crystal & symmetry & method & E$_{hull}$ (compound itself excluded from the hull) [meV per atom] \\
\hline
SrCsAs & P4/nmm & DFT-r2SCAN & -78 \\